Computed values

| Formula | Space group | Theory | Result |
|---|---|---|---|
| Ag2 Br8 Os1 Rb1 | P-1 | r2SCAN+rVV10 | mean Bader basin volume (Rb) 28.8 Å³; mean Bader basin volume (Ag) 20.5 Å³; mean Bader basin volume (Os) 15.1 Å³; mean Bader basin volume (Br) 32.9 Å³ |
| Ba2 In1 S5 Ti1 | Cmc2_1 | r2SCAN+rVV10 | mean Bader basin volume (Ba) 25.5 Å³; mean Bader basin volume (In) 17.7 Å³; mean Bader basin volume (Ti) 11.1 Å³; mean Bader basin volume (S) 29.1 Å³ |
| P1 S4 Sr1 Tl1 | Pnma | r2SCAN+rVV10 | mean Bader basin volume (Tl) 30.4 Å³; mean Bader basin volume (Sr) 18.7 Å³; mean Bader basin volume (P) 9.9 Å³; mean Bader basin volume (S) 29.5 Å³ |
| C28H20CuN6O8S2 | P-1 | r2SCAN+rVV10 | mean Bader basin volume (Cu) 10.6 Å³; mean Bader basin volume (C) 10.0 Å³; mean Bader basin volume (O) 16.6 Å³; mean Bader basin volume (N) 12.1 Å³; mean Bader basin volume (H) 5.7 Å³; mean Bader basin volume (S) 26.9 Å³ |